monoclinic ordered InAs0.25P0.25Sb0.5 (space group No. 6); PBE; alloy formation enthalpy from the P3m1 parent compounds In2PSb and In2AsSb 0.028 meV per atom
trigonal ordered InAs0.375P0.125Sb0.5 (space group No. 156); PBE+D3(BJ) (remark: doubtful: it includes the strain energy of another functional's geometry); alloy formation enthalpy from the P3m1 parent compounds In2PSb and In2AsSb -0.104 meV per atom